First-principles data

## YZnAsO [R-3m]
DFT (r2SCAN) results
volume: 17.4 Å^3/atom

## CoNiGe2 [#31]
DFT (PBEsol) results
volume: 12.9 Å^3/atom

## Sr2ZnPBi [#36]
DFT (PBEsol) results
volume: 28.1 Å^3/atom

## BaCuCrS3 [#11]
DFT (PBEsol) results
volume: 19.4 Å^3/atom

## La4Te2SeS [P2/m]
PET-OMAD-S (machine-learned potential) results
volume: 29.1 Å^3/atom

## Rb2Co2NiS4 [#69]
DFT (r2SCAN) results
volume: 22.2 Å^3/atom

## CdZnO2 [#1]
MACE-MPA-0 (machine-learned potential) results
volume: 14.5 Å^3/atom

## MgZn3Ag2F10 [#8]
hybrid DFT (HSE06) results
volume: 13.2 Å^3/atom